{"compound": "the reaction (CH3)3CNH2* → CH3C(CH2)(CH3)NH2* + H* on Ru(0001) precovered with 1.9 chd per nm²", "system": "1.59 nm² cell, chd: 1,3-cyclohexadiene", "method": "harmonic transition-state theory on optB88-vdW//rev-vdW-DF2", "remark": "the same calculation in rev-vdW-DF2 missed its lab check on clean surfaces' barriers; may be too fast, as any rise to the separated fragments isn't counted", "log10 of the forward rate constant in s⁻¹ (200 °C)": 5.4, "log10 of the forward rate constant in s⁻¹ (300 °C)": 6.6, "log10 of the forward rate constant in s⁻¹ (400 °C)": 7.4}
{"compound": "conversion of surface-bound cyclo[C(CH₃)CH(O)CHCHCH] to cyclo[C(CH₃)CH(O)CHCCH] by O adatoms, with OH* as co-product, on Ir(100)", "method": "harmonic transition-state theory on optB88-vdW//rev-vdW-DF2", "remark": "the same calculation in rev-vdW-DF2 missed its lab check on barriers; the barrier may be too low, as DFT didn't follow the whole path", "log10 of the forward rate constant in s⁻¹ (200 °C, per site at unit coverages)": 0.2, "log10 of the forward rate constant in s⁻¹ (300 °C, per site at unit coverages)": 2.4, "log10 of the forward rate constant in s⁻¹ (400 °C, per site at unit coverages)": 4.0, "log10 of the backward rate constant in s⁻¹ (300 °C, per site at unit coverages)": 4.9}